DFT results

1. dirhodium trisulfide (Rh₂S₃) (P2₁/m): r2SCAN meta-GGA E_form -0.6 eV per atom; vs observed: Rh2S3 (orthorhombic, Pbcn): formation enthalpy -243 kJ/mol (298 K)